First-principles data

cubic Sc3InN4 [Pm-3m] was studied in LDA, where its formation energy per atom equals -1.66 eV atom⁻¹.
Within r²SCAN+D3(BJ), AgSn [P63/mmc] (remark: doubtful: it includes the strain energy of another functional's geometry) is found to have a formation energy per atom of 0.08 eV atom⁻¹.
Within SevenNet-0 (machine-learned potential), cubic Cd3Bi2 [Pn-3m] is found to have a formation energy per atom of 0.11 eV atom⁻¹.
Within PBE+U, trigonal gallium orthovanadate [P3121] is found to have a formation energy per atom of -2.31 eV atom⁻¹.